First-principles data

formula  system  theory  remark  result
O_C defect near the polar-face SiO2/4H-SiC interface  6.2 Å into the 4H-SiC from interface 2, the C face, (000-1), of 4H-SiC against SiO2, at a site bonded to 4 Si, Fermi level at the VBM of 4H-SiC, against O2 molecules and graphite  HISS  one site in one model; not checked against measurements  ΔHf (q = +2) -4.77 eV; ΔHf (q = +1) -2.38 eV; ΔHf (q = 0) 0.40 eV
Al2O3/In0.5Ga0.5As(110) interface with a nearby arsenic vacancy  3.1 Å into the In0.5Ga0.5As from interface 1, the upper (110) face of In0.5Ga0.5As against Al2O3, at a site bonded to 2 Ga + 2 In, Fermi level at the VBM of In0.5Ga0.5As, against grey As  r²SCAN  one site in one model; includes a wider rearrangement of the stack; not checked against measurements  ΔHf (q = 0) 1.76 eV
atomic H on Al–Ni-terminated NiAl(110) in the presence of 14.9 preadsorbed H per nm²  0.94 nm² surface supercell  rev-vdW-DF2  this method missed its lab check on clean surfaces; the layer rearranges into a higher form than its reference, and a lower one may exist  E_form (ref. H2(g)) -0.11 eV; adsorption energy relative to that on the clean surface (positive = destabilized) 0.19 eV
Mo(CH3C(CH2)(CH3)N)((CH3)3CN)(N(CH3)2)2 adsorbed on Mo/Si-terminated tetragonal MoSi2(110)  -  r2SCAN+rVV10//rev-vdW-DF2  the same calculation in rev-vdW-DF2 missed its lab check  formation energy (reference phases: Mo(s), CH4(g), NH3(g), H2(g)) 8.84 eV
carbon interstitial near the heterointerface of an amorphous HfO2 film on amorphous In3GaZn2O8  0.9 Å into the amorphous In3GaZn2O8 from interface 2, bonded to 3 O at charge +4, bonded to 1 In + 2 O at charge +2, Fermi level at the VBM of amorphous In3GaZn2O8, against graphite  r²SCAN  one site in one model; includes a wider rearrangement of the stack; not converged with the cell's size; its depth differs with its charge; not checked against measurements  ΔHf (q = +4) -4.74 eV
interstitial Si near the interface of HfO2/SiO2 on Si(001)  2.6 Å into the amorphous SiO2 from interface 1, the upper (001) face of Si against SiO2, bonded to 2 O at charge +2, bonded to 1 O + 2 Si at charge -2, Fermi level at the VBM of Si, against Si  HSE06  one site in one model; its depth differs with its charge; not checked against measurements  ΔHf (q = +2) 3.03 eV
F on O's site in amorphous In-Ga-Zn oxide (In:Ga:Zn = 1:1:2)  at an O site originally bonded to Ga at 1.84 Å, Ga at 1.88 Å, Zn at 1.97 Å, Fermi level at the conduction band minimum, against ½F2 and ½O2  HSE06  a learned potential made the glass; not checked against measurements; one site in one model; includes a lasting rearrangement of the glass  charged-state formation energy (q = +1) -0.74 eV
SiH3SiHSiH3 adsorbed on Si-terminated TaSi2(10-12) precovered with 9.2 Cl per nm²  1.53 nm² surface supercell  rev-vdW-DF2  this method missed its lab check on clean surfaces; the surface itself rearranges; the layer rearranges into a higher form than its reference, and a lower one may exist; the layer has a lower arrangement that the search missed; may include a further rebuilding of the surface; the layer is metastable  formation energy referenced to gas-phase SiH4 and H2 0.48 eV